Calculations on CaNiAsH2 in P6_3/mmc with r²SCAN yield an ε_2^inter(3 eV) of 8.1 and an ε_2^inter(5 eV) of 8.7.

With r²SCAN, we obtain for RhPt2Zn6 in C2/m an ε_2^inter(0.5 eV) of 82, an ε_2^inter(0.75 eV) of 37, an ε_2^inter(1 eV) of 27, an ε_2^inter(1.25 eV) of 25, an ε_2^inter(1.5 eV) of 20 and an ε_2^inter(2 eV) of 16.